Q: What does r²SCAN give for Ti8C4N3 (C2/m, monoclinic) (remark: metallic, and in good metals electrons carry most of the heat)?
A: The electronic heat conductivity λ_e at 300 K by the Wiedemann–Franz–Lorenz law is 30 W/m-K, the B/G is 1.38, the longitudinal sound velocity is 9.91 km s⁻¹, the shear-wave speed c_s is 6.02 km s⁻¹, the average sound velocity is 6.65 km s⁻¹, the T_Debye is 905 K and the minimum lattice contribution to the thermal conductivity is 2.6 W/m-K.

Q: What does r²SCAN give for Ti2W3 (R-3m) (remark: metallic, and in good metals electrons carry most of the heat)?
A: The electronic heat conductivity λ_e at 300 K by the Wiedemann–Franz–Lorenz law is 26 W/m-K, the B/G is 2.81, the longitudinal sound velocity is 4.94 km s⁻¹, the shear-wave speed c_s is 2.43 km s⁻¹, the average sound velocity is 2.72 km s⁻¹, the T_Debye is 322 K and the minimum lattice contribution to the thermal conductivity is 0.86 W/m-K.

Q: What does r²SCAN give for PdAu2Zn2 (R-3m, rhombohedral) (remark: metallic, and in good metals electrons carry most of the heat)?
A: The electronic heat conductivity λ_e at 300 K by the Wiedemann–Franz–Lorenz law is 81 W/m-K, the B/G is 4.33, the longitudinal sound velocity is 3.69 km s⁻¹, the shear-wave speed c_s is 1.55 km s⁻¹, the average sound velocity is 1.75 km s⁻¹, the T_Debye is 209 K and the minimum lattice contribution to the thermal conductivity is 0.61 W/m-K.

Task: estimate the r²SCAN result for RuB (I41md) (remark: metallic, and in good metals electrons carry most of the heat).
Answer: electronic heat conductivity λ_e at 300 K by the Wiedemann–Franz–Lorenz law 25 W/m-K, B/G 2.16, longitudinal sound velocity 7.50 km s⁻¹, shear-wave speed c_s 4.01 km s⁻¹, average sound velocity 4.48 km s⁻¹, T_Debye 616 K and minimum lattice contribution to the thermal conductivity 1.8 W/m-K

Q: What does r²SCAN give for Ag3Sn (P63/mmc) (remark: metallic, and in good metals electrons carry most of the heat)?
A: The electronic heat conductivity λ_e at 300 K by the Wiedemann–Franz–Lorenz law is 69 W/m-K, the B/G is 3.67, the longitudinal sound velocity is 3.52 km s⁻¹, the shear-wave speed c_s is 1.57 km s⁻¹, the average sound velocity is 1.78 km s⁻¹, the T_Debye is 199 K and the minimum lattice contribution to the thermal conductivity is 0.52 W/m-K.

Q: What does r²SCAN give for FePd3Pt2 (Cmmm, orthorhombic) (remark: metallic, and in good metals electrons carry most of the heat)?
A: The PBEsol Wiedemann-Franz electronic thermal conductivity κ_el at 300 K is 100 W/m-K, the B/G is 2.82, the longitudinal sound velocity is 4.66 km s⁻¹, the shear-wave speed c_s is 2.29 km s⁻¹, the average sound velocity is 2.57 km s⁻¹, the T_Debye is 313 K and the minimum lattice contribution to the thermal conductivity is 0.86 W/m-K.

Task: estimate the r²SCAN result for Mo6AlGe (Pm-3, cubic) (remark: metallic, and in good metals electrons carry most of the heat).
Answer: electronic heat conductivity λ_e at 300 K by the Wiedemann–Franz–Lorenz law 38 W/m-K, B/G 1.84, longitudinal sound velocity 6.73 km s⁻¹, shear-wave speed c_s 3.78 km s⁻¹, average sound velocity 4.20 km s⁻¹, T_Debye 507 K and minimum lattice contribution to the thermal conductivity 1.3 W/m-K

Task: estimate the r²SCAN result for Hf2GeSb3 (P-4m2, tetragonal) (remark: metallic, and in good metals electrons carry most of the heat).
Answer: electronic heat conductivity λ_e at 300 K by the Wiedemann–Franz–Lorenz law 18 W/m-K, B/G 2.00, longitudinal sound velocity 4.10 km s⁻¹, shear-wave speed c_s 2.25 km s⁻¹, average sound velocity 2.51 km s⁻¹, T_Debye 265 K and minimum lattice contribution to the thermal conductivity 0.60 W/m-K